Computed values

Task: estimate the HSE06 result for TbOF in P4/nmm, #129.
Answer: net moment 2.00 μB per atom

Task: estimate the LDA result for BaMn2SbAs in I4mm, #107 (remark: not the ground state).
Answer: net moment 0.77 μB per atom

Q: What does PBEsol give for Co10TiAl in Imm2, #44?
A: The net moment is 0.93 μB per atom.

Q: What does r2SCAN give for FeAl in Imma, #74?
A: The net moment is 1.09 μB per atom.

Q: What does PBEsol give for FeIr4Ge3 in P4/mmm, #123?
A: The net moment is 0.40 μB per atom.

Task: estimate the vdW-DF-C09 result for Rb4IrO4 in C2/m.
Answer: net moment 0.33 μB per atom

Task: estimate the HSE06 result for CrCuTe4 in P2/m, #10 ((100)-plane biaxial strain: -1.5%).
Answer: net moment 0.50 μB per atom

Task: estimate the r2SCAN result for WPt2Co in Cmmm, #65.
Answer: net moment 0.61 μB per atom

Q: What does r2SCAN give for V2Ag5Au3 in Amm2, #38?
A: The net moment is 0.51 μB per atom.

Task: estimate the PBEsol result for MnFe2Ni in P4/mmm, #123 (at a pressure of 2.5 GPa) (remark: doubtful).
Answer: net moment 0.20 μB per atom

Q: What does r2SCAN+rVV10 give for Hg2MnZnS2Se2 in P1, #1 ((001)-plane biaxial strain: +1.5%)?
A: The net moment is 0.00 μB per atom.

Task: estimate the r2SCAN+D3(BJ) result for VB2F8 in C2/m.
Answer: net moment 0.27 μB per atom